transition-state theory on rev-vdW-DF2//r2SCAN+rVV10 predicts that the reaction O-H* + Hf(OtBu)4 → O-Hf(OtBu)3* + tBuOH (Hf(OtBu)4 = tetrakis(tert-butoxo)hafnium) at a full inhibitor layer of ethanol (bound by EtOH + OH* → C2H5O* + H2O; 5.9 per nm²) on amorphous HfO2 with 6.7 OH per nm² (1.19 nm² cell, gas at 10 Pa) (remark: not checked against measurements; a lower path may exist; crowded by its periodic images; from a constrained structure, not a true saddle; one patch of a glass that a learned potential made; the final products' energy is unknown; with estimated vibrations) has a log10 of net reaction events per site per second at 150 °C, disregarding competing reactions of -68.5, a log10 of net reaction events per site per second at 250 °C, disregarding competing reactions of -57.0 and a log10 of net reaction events per site per second at 350 °C, disregarding competing reactions of -49.2. transition-state theory on rev-vdW-DF2//r2SCAN+rVV10 predicts that the reaction MoCl5 → MoCl4* + Cl* at a full inhibitor layer of benzenethiol (bound by PhSH → C6H5S* + ½ H2; 2.8 per nm²), less one molecule per cell, on bare TiN(100) (1.78 nm² cell, gas at 10 Pa) (remark: not checked against measurements; an unconfirmed saddle; the inhibitors move aside, over an unknown barrier; the product can fall back, so it assumes a further step that takes 1 s; with estimated vibrations) has a log10 of net reaction events per site per second at 250 °C, disregarding competing reactions of -6.6, a log10 of net reaction events per site per second at 400 °C, disregarding competing reactions of -5.0 and a log10 of net reaction events per site per second at 550 °C, disregarding competing reactions of -4.0. transition-state theory on r2SCAN+rVV10 predicts that the reaction O-H* + Mo(cht)(CO)3 → O-Mo(CO)3(cht·H)* (Mo(cht)(CO)3 = tricarbonyl(cycloheptatriene)molybdenum) on amorphous Ta2O5 with 4.7 OH per nm² (1.27 nm² cell, gas at 10 Pa) (remark: this method missed its lab check on sticking probabilities; one patch of a glass that a learned potential made; the product can fall back, so it assumes a further step that takes 1 s; the saddle may be that of another motion; the slab has a lower form; with estimated vibrations) has a log10 of net reaction events per site per second at 150 °C, disregarding competing reactions of -5.4, a log10 of net reaction events per site per second at 250 °C, disregarding competing reactions of -6.5, a log10 of net reaction events per site per second at 350 °C, disregarding competing reactions of -7.9 and a log10 of net reaction events per site per second at 450 °C, disregarding competing reactions of -8.9. transition-state theory on optB88-vdW//r2SCAN+rVV10 gives the reaction SiMe2Cl2 → SiC2H6Cl* + Cl* (SiMe2Cl2 = dichlorodimethylsilane) on amorphous Si3N4 with 4.3 NH2 and 4.3 NH per nm² (1.16 nm² cell, gas at 10 Pa) (remark: r2SCAN+rVV10 missed its lab check on sticking probabilities; its edge-sharing tetrahedra may be unusually reactive; one patch of a glass that a learned potential made; the product can fall back, so it assumes a further step that takes 1 s; the slab has a lower form; with estimated vibrations) a log10 of net reaction events per site per second at 150 °C, disregarding competing reactions of -3.4, a log10 of net reaction events per site per second at 250 °C, disregarding competing reactions of -5.2, a log10 of net reaction events per site per second at 350 °C, disregarding competing reactions of -6.6 and a log10 of net reaction events per site per second at 450 °C, disregarding competing reactions of -7.6. transition-state theory on rev-vdW-DF2//r2SCAN+rVV10 gives the reaction HfCp(NMe2)3 → Hf(C5H5)(NMe2)2* + NMe2* (HfCp(NMe2)3 = (cyclopentadienyl)tris(dimethylamido)hafnium) at a full inhibitor layer of butylamine (bound by BuNH2 → C4H10N* + ½ H2; 6.1 per nm²), less one molecule per cell, on clean Cu(111) (1.48 nm² slab cell, gas phase at 10 Pa) (remark: not checked against measurements; a surface atom is drawn up, over an unknown barrier; from a constrained structure, not a true saddle; its electronic state is in doubt; the final products' energy is unknown; with estimated vibrations) a log10 of net reaction events per site per second at 150 °C, disregarding competing reactions of -53.6, a log10 of net reaction events per site per second at 250 °C, disregarding competing reactions of -44.4 and a log10 of net reaction events per site per second at 350 °C, disregarding competing reactions of -38.2. transition-state theory on rev-vdW-DF2//r2SCAN+rVV10 predicts that the reaction GeCl4 → GeCl3* + Cl* on dried amorphous SiO2, with strained, exposed Si and 1.4 free OH per nm² (1.45 nm² cell, gas at 10 Pa) (remark: this method missed its lab check on sticking probabilities; one patch of a glass that a learned potential made; the product can fall back, so it assumes a further step that takes 1 s; the slab has a lower form; with estimated vibrations) has a log10 of net reaction events per site per second at 150 °C, disregarding competing reactions of -4.0, a log10 of net reaction events per site per second at 250 °C, disregarding competing reactions of -5.7, a log10 of net reaction events per site per second at 350 °C, disregarding competing reactions of -6.8 and a log10 of net reaction events per site per second at 450 °C, disregarding competing reactions of -7.6. transition-state theory on rev-vdW-DF2//r2SCAN+rVV10 predicts that the reaction Ru(acac)2(CO)2 → Ru(acac)2(CO)* + CO (Ru(acac)2(CO)2 = bis(acetylacetonato)dicarbonylruthenium) on Cu2O(100) with 5.6 bridging OH/nm² (model of native copper oxide) (1.43 nm² slab cell, gas phase at 10 Pa) (remark: this method missed its lab check on sticking probabilities; with estimated vibrations) has a log10 of net reaction events per site per second at 150 °C, disregarding competing reactions of -13.7, a log10 of net reaction events per site per second at 250 °C, disregarding competing reactions of -11.8, a log10 of net reaction events per site per second at 350 °C, disregarding competing reactions of -10.5 and a log10 of net reaction events per site per second at 450 °C, disregarding competing reactions of -9.5. transition-state theory on ωB97M-V//r2SCAN+rVV10 gives the reaction O-H* + Ru(EtCp)2 → O-Ru(EtCp)* + EtCpH (Ru(EtCp)2 = bis(ethylcyclopentadienyl)ruthenium) at a full inhibitor layer of acetylacetone (enol) (bound by Hacac + OH* → C5H7O2* + H2O; 3.6 per nm²) on a-Al2O3 slab with 7.2 surface OH per nm² (1.11 nm² slab cell, gas phase at 10 Pa) (remark: not checked against measurements; crowded by its periodic images; from a constrained structure, not a true saddle; one patch of a glass that a learned potential made; the final products' energy is unknown; the slab has a lower form; with estimated vibrations) a log10 of net reaction events per site per second at 150 °C, disregarding competing reactions of -50.3, a log10 of net reaction events per site per second at 250 °C, disregarding competing reactions of -41.2 and a log10 of net reaction events per site per second at 350 °C, disregarding competing reactions of -35.0. transition-state theory on r2SCAN+rVV10 gives the reaction PhSH → SPh* + H* (by S-H scission; PhSH = benzenethiol) on clean Mo(110) (1.12 nm² slab cell, gas phase at 10 Pa) (remark: this method missed its lab check on sticking probabilities; an upper limit; no saddle was found) a log10 of net reaction events per site per second at 150 °C, disregarding competing reactions of 4.4, a log10 of net reaction events per site per second at 250 °C, disregarding competing reactions of 4.3, a log10 of net reaction events per site per second at 350 °C, disregarding competing reactions of 4.3 and a log10 of net reaction events per site per second at 450 °C, disregarding competing reactions of 4.3. transition-state theory on r2SCAN+rVV10 gives the reaction [C5H5N]* + Ru(PhEt)(Et-chd) → [C5H5N]Ru(PhEt)* + Et-chd (Ru(PhEt)(Et-chd) = (1-ethyl-1,4-cyclohexadiene)(ethylbenzene)ruthenium) at a full inhibitor layer of pyridine (bound by pyridine → pyridine*; 2.5 per nm²), less one molecule per cell, on clean Ru(0001) (1.57 nm² slab cell, gas phase at 10 Pa) (remark: not checked against measurements; a spectator ligand has slipped on or left its metal; from a constrained structure, not a true saddle; with estimated vibrations) a log10 of net reaction events per site per second at 150 °C, disregarding competing reactions of -16.3, a log10 of net reaction events per site per second at 250 °C, disregarding competing reactions of -10.7 and a log10 of net reaction events per site per second at 350 °C, disregarding competing reactions of -7.8. transition-state theory on r2SCAN+rVV10 gives the reaction RuCp2 → Ru(C5H5)* + C5H5* (RuCp2 = bis(cyclopentadienyl)ruthenium) on amorphous WO3 with an OH density of 4.1 nm⁻², as a model of native W oxide (1.46 nm² slab cell, gas phase at 10 Pa) (remark: this method missed its lab check on sticking probabilities; an upper limit; from a constrained structure, not a true saddle; one patch of a glass that a learned potential made; the product can fall back, so it assumes a further step that takes 1 s; with estimated vibrations) a log10 of net reaction events per site per second at 150 °C, disregarding competing reactions of -33.6, a log10 of net reaction events per site per second at 250 °C, disregarding competing reactions of -29.6, a log10 of net reaction events per site per second at 350 °C, disregarding competing reactions of -26.9 and a log10 of net reaction events per site per second at 450 °C, disregarding competing reactions of -25.0. transition-state theory on optB88-vdW//r2SCAN+rVV10 predicts that the reaction O-H* + MoO2Cl2 → O-MoO2Cl* + HCl at a full inhibitor layer of butylphosphonic acid (bound by BuPO3H2 + OH* → PC4H10O3* + H2O; 3.4 per nm²), less one molecule per cell, on amorphous MoO3 with 4.1 OH per nm² (a model of molybdenum's native oxide) (1.46 nm² cell, gas at 10 Pa) (remark: not checked against measurements; from a constrained structure, not a true saddle; one patch of a glass that a learned potential made; the products lie above the transition state; the reference layer relaxed to a lower form; with estimated vibrations) has a log10 of net reaction events per site per second at 250 °C, disregarding competing reactions of 1.0, a log10 of net reaction events per site per second at 400 °C, disregarding competing reactions of 0.5 and a log10 of net reaction events per site per second at 550 °C, disregarding competing reactions of 0.3.